Calculated properties

Within r²SCAN+rVV10, wurtzite Al0.75Sc0.25N with Gd on 16.7% of the cation sites (stress-free, one quasi-random Al28Sc12Gd8N48 cell) is found to have an effective coordination number around N of 3.5 and a mean bond length of nitrogen atoms of 1.972 Å. a two-atom system of uncharged Zn and As in free space (pair energy minus the sum of the isolated-atom energies, lowest state found) was studied in scalar-relativistic r²SCAN (remark: not checked against measurements), where its two-body interaction energy at 2 Å separation equals 0.345 eV, its two-body interaction energy at 2.2 Å separation equals -0.213 eV and its two-body interaction energy at 2.4 Å separation equals -0.470 eV. Within optB88-vdW//rev-vdW-DF2, TiCl3 adsorbed on Si/Ti-terminated C54-TiSi2(131) (axes a < b < c) (remark: the same calculation in rev-vdW-DF2 missed its lab check) is found to have an adsorption energy E_ads (negative = bound) of -4.41 eV and a formation energy, ΔE_form, using solid Ti, HCl gas and H2 gas as references of -7.33 eV. HI(ads) on CoSi(100) with Co/Si termination was studied in detailed balance with unit sticking on optB88-vdW//rev-vdW-DF2 (remark: the same calculation in rev-vdW-DF2 missed its lab check on binding energies), where its common logarithm of the desorption rate coefficient k_des in s⁻¹ at 200 °C equals 7.2, its common logarithm of the desorption rate coefficient k_des in s⁻¹ at 300 °C equals 8.4 and its common logarithm of the desorption rate coefficient k_des in s⁻¹ at 400 °C equals 9.3. Within transition-state theory on r²SCAN+rVV10 (no better than guessing on published processes), the initial uptake of tetrakis(dimethylamido)hafnium after the inhibitor bis(dimethylamino)dimethylsilane (100 Pa; a layer with a one-molecule gap in each cell wherever it stays) on bare Ru(0001) surface relative to amorphous HfO2 with 6.7 OH nm⁻² (gas-phase precursor at a pressure of 10 Pa) (remark: this method missed its lab check on sticking probabilities; first steps on ideal surfaces, not a film's selectivity; one patch of a glass that a learned potential made; this approach missed its lab check on selectivity; uptake on HfO2 may be too high; uptake on Ru(0001) is rough) is found to have a base-10 logarithm of the uptake rate on Ru(0001) relative to HfO2 at 150 °C of -0.7, a base-10 logarithm of the uptake rate on Ru(0001) relative to HfO2 at 250 °C of -2.5 and a base-10 logarithm of the uptake rate on Ru(0001) relative to HfO2 at 350 °C of -3.7. Within PBEsol, Co on B's site in BN in F-43m (charge -1, 3 unpaired electrons) (remark: one k-point may split these falsely by several percent) is found to have a Co self-force constant along the softest principal axis of 29.1 eV/Å², an intermediate principal on-site spring constant k_mid of cobalt of 29.1 eV/Å² and a Co self-force constant along the stiffest principal axis of 29.8 eV/Å². Within r²SCAN + a Boltzmann size-effect model, half-Heusler MgAuSn (single-crystalline, (001) top surface, in-plane current with I ⟂ [110], specularity parameter p = 0 at all surfaces) (remark: not checked against measurements; its bulk resistivity comes from a calculation that missed its lab check) is found to have a resistivity of a 5 nm wide square wire at 295 K of 32.7 uOhm cm, a resistivity of a 10 nm wide square wire at 295 K of 19.8 uOhm cm and a resistivity of a 20 nm wide square wire at 295 K of 13.2 uOhm cm. Substitutional Ga solute on the Ru site at the (0001) growth fault (I1) in Ru (ruthenium) in #194 was studied in RPBE on r²SCAN geometries (remark: not checked against measurements; the reference site may not be converged), where its segregation energy at the site closest to the fault plane (negative = bound) equals -0.300 eV. Within PBEsol, Va_{O}-mediated S_{O} diffusion in m-hafnium oxide (path: the lowest for long-range travel within one plane, charge 0) (remark: not checked against measurements) is found to have a migration barrier of 2.71 eV. Within ωB97M-V/C-PCM//B3LYP-D4, the aqueous GeH(GeH3)2-H + H2F3⁻ reaction (Ge–H scission in a cluster model of Ge) (microsolvated by 3 additional H2O, c(etchant) = 1 mol/L, direct path without an adduct) (remark: this method missed its lab check) is found to have a Gibbs energy change ΔG for forming the prereaction complex from the separated reactants at 25 °C of 41.9 kJ/mol, a free energy barrier measured from the isolated reactants at 25 °C for forming Ge–F and breaking Ge–H with H transfer of 142.8 kJ/mol and a Gibbs free energy of the product complex relative to the separated reactants at 25 °C of 22.6 kJ/mol. Within B3LYP-D4/C-PCM with 12 explicit outer waters, the [SiO(C6H4O2)(OH)2]²⁻ anion in water (tetrahedral, singlet, ligand bound by 1 phenolic O; ligand, in any protonation state: catecholate) is found to have a mean bond length from Si to the ligand's phenolic O of 1.674 Å, a Si–oxo bond length (avg.) of 1.588 Å, a mean Si–O(hydroxido) bond length of 1.649 Å, a number of H-bonds donated by the solute to the outer waters of 1 and a n_HB accepted from outer-shell waters of 7. Within r²SCAN+rVV10, the clean Al(111) surface after uptake of 10.9 H atoms/nm² (surface area of 0.83 nm² per cell) (remark: a rebuilt layer, which a real surface needn't reach) is found to have a mean net atomic charge (Bader) of added H with 2 Al neighbors of -0.88 e and an average H–Al bond length of added H bonded to 2 Al of 1.780 Å. the NiSi(010) surface step SiClF3(ad) → SiClF2(ad) + F(ad) (Ni/Si-terminated, cell edges b < a < c) was studied in harmonic transition-state theory on rev-vdW-DF2 (remark: this method missed its lab check on barriers), where its lg(k_fwd/s⁻¹) at 200 °C equals 4.5, its lg(k_fwd/s⁻¹) at 300 °C equals 5.8, its lg(k_fwd/s⁻¹) at 400 °C equals 6.8, its log10(k_rev/s⁻¹) at 300 °C, per site at unit coverages equals -1.3 and its reactive sticking coefficient at 300 °C (log10) equals -8.0. gaseous GeH2Et2⁺ (doublet, cation of: diethylgermane) was studied in ωB97X-D3(BJ), where its lowest Hirshfeld spin population on one ethyl ligand equals 0.06 and its highest Hirshfeld spin population on one ethyl ligand equals 0.69. Within r²SCAN-D4//ωB97X-D3(BJ), the gas-phase oxidative addition Pt(acac)2 + HCl → PtH(acac)2Cl (acac: acetylacetonate) (remark: the same calculation in ωB97M-V missed its lab check on activation energies; a far lower saddle may exist) is found to have a H(TS) − H(separated reactants) at 298 K on the singlet (S = 0) surface of 238.6 kJ/mol. Within r²SCAN+rVV10, the etch step (*Si)2(*SiCl)Si• + CHF3(g) → (*Si)2(*SiCl)SiF + CHF2(g) (the dangling bond taking F from CHF3) on (100) silicon with a 2×1 dimer reconstruction and every dimer atom singly Cl-terminated (simulation cell of 1.18 nm²) is found to have a r(Si–F) (newly formed bond, product) of 1.60 Å. In on the Be site (InBe) in bromellite (beryllium oxide) (net charge -1 per defect, number density 1 x 10^20/cm^3, scattering by free charge carriers excluded) was studied in PBEsol (partly with r²SCAN force constants) + T-matrix and Boltzmann transport (remark: the same calculation in r2SCAN missed its lab check on dopants that give free carriers; the defect's scattering is probably a little low; from a small supercell, whose images affect the defect strongly), where its 300 K lattice thermal conductivity k_⊥c equals 105 W m⁻¹ K⁻¹ and its phonon thermal conductivity parallel to the c-axis at room temperature equals 117 W m⁻¹ K⁻¹. Within PBE0-D3(BJ)/SMD//B3LYP-D4, the aqueous reaction H2O + H8Si4 (SMILES [SiH2]1[SiH2][SiH2][SiH2]1) → SiH2(OH)(SiH2SiH2SiH3) (1 M undissociated species in pure water, implicit solvent only) (remark: checked against only a few measurements) is found to have a Gibbs free energy change for the reaction at 25 °C of -78.5 kJ/mol. a-Al2O3/a-InGa3Zn2O8 interface with a nearby oxygen vacancy (layer: amorphous InGa3Zn2O8, distance from interface 1: 4.0 Å, bonded atoms: 2 Ga + 1 In) was studied in TASK (remark: one site in one model; a metastable level in HSE06; the same calculation in HSE06 missed its lab check), where its ε(+1/0) − E_VBM, a-InGa3Zn2O8 equals 1.29 eV. Within LAK on r²SCAN geometries, a Ga atom (neighbours O at 1.83, 1.85 and 1.93 Å; nearest metal Ga at 2.89 Å; 1.81 Å from the defect) with the most spin in its sphere at an O vacancy holding one H (charge 0; as H on metal; the missing O was bonded to 1 In and 2 Ga; nearest metals Ga at 1.8 Å, Ga at 1.9 Å, In at 2.2 Å, Ga at 3.5 Å and Ga at 3.8 Å) in amorphous InGaZnO_x (In/Ga/Zn molar ratio 2/3/1) (remark: a learned potential made the glass; this form is never the stable one in HSE06) is found to have a local s spin magnetization inside the PAW sphere of 0.077 electrons, a p spin population ρ_p inside the atom's PAW sphere of 0.086 electrons and a local d spin magnetization in the PAW sphere of 0.008 electrons. the gas-phase electron-impact dissociative ionization e + Si(SiH3)Cl → SiCl⁺ + SiH3 + 2e was studied in ωB97M-V//ωB97X-D3(BJ) (remark: not checked against measurements), where its thermodynamic energy threshold E_thr at 0 K equals 9.59 eV. Within HSE06, H-decorated In vacancy near the interface of amorphous HfO2 on amorphous In3GaZn2O8 (at a depth of 3.2 Å in amorphous In3GaZn2O8 from interface 1) (remark: one site in one model) is found to have a net spin moment, q = -1 of 1 μ_B, a H–O bond length, the shortest bond of the H atom, in charge state -1 of 0.968 Å, an IAO partial charge on H (charge state -1) of 0.39 e and a maximum on-site spin moment from Hirshfeld partitioning, on O, charge state -1 of 0.54 μ_B. The 24 Zn atoms in low-density a-InGaZnO4 (ρ = 5.53 g/cm³) (quenched sample no. 7, free of defects) was studied in LAK on r²SCAN geometries (remark: such values missed their lab check; a learned potential made the glass), where its mean absolute ⁶⁷Zn NQCC (C_Q) over all Zn nuclei equals 22.7 MHz, its mean absolute ⁶⁷Zn quadrupolar coupling constant C_Q over the 21 sites coordinated by 4 O atoms equals 22.7 MHz and its mean absolute ⁶⁷Zn quadrupolar coupling constant C_Q over the 3 sites coordinated by 5 O atoms equals 22.5 MHz. Within transition-state theory on r²SCAN+rVV10, the reaction OctSH → C8H17S* + H* (by S-H scission, on the surface's metal atoms; OctSH = 1-octanethiol) on clean TiN (100) facet (1.78 nm² supercell, gas pressure 10 Pa) (remark: this method missed its lab check on sticking probabilities; a structure isn't fully relaxed; assumes that the H is carried off; crowded by its periodic images) is found to have a common logarithm of the net per-site reaction rate in s⁻¹ at 150 °C, competition from other reactions ignored of 4.3, a common logarithm of the net per-site reaction rate in s⁻¹ at 250 °C, competition from other reactions ignored of 4.3, a common logarithm of the net per-site reaction rate in s⁻¹ at 350 °C, competition from other reactions ignored of 4.2 and a common logarithm of the net per-site reaction rate in s⁻¹ at 450 °C, competition from other reactions ignored of 4.0.